Calculations on SnSi5 in P3m1 (+2.4% biaxial strain in the (0001) plane) with DFT-LDA yield an average volume per atom of 22.6 Å³/atom. With GGA-PBEsol, we obtain for MgZn3O4 in P3m1 (-3% uniaxial strain along [0001]) an average volume per atom of 11.7 Å³/atom. With rVV10, we obtain for tetragonal TaW6 in I4/mmm (remark: doubtful) a density of electronic states g(E) within roughly 0.2 eV on either side of the Fermi level of 0.353 states/eV per atom. Calculations on tetragonal BaTiO3 in P4mm ((100) biaxial strain, ε∥ = +2.4%, ε⊥ = 0) with PBE+U (remark: doubtful) yield a total energy per atom referenced to zero strain of 13.71 meV per atom and a ⟨σ∥⟩ (tension positive) of 6.154 GPa.